1. monoclinic TaSn2Se6 (C2/m, #12): rVV10 density of states within about 0.2 eV of the Fermi level 0.269 states/eV per atom, shear modulus (Hill average) 15.44 GPa, Young's modulus (Hill average) 40.03 GPa, Poisson's ratio (Hill average) 0.297